Within DFT-PBEsol, N substituting for O in LiH2OCl (space group Pmma) (1 in 8) is found to have a substitutional energy of 4.62 eV. A neutral O vacancy in Hf6O (space group R-3) (28-atom cell) was studied in DFT-HSE06, where its density of states N(E) averaged over approximately E_F ± 0.4 eV equals 0.399 states/eV per atom.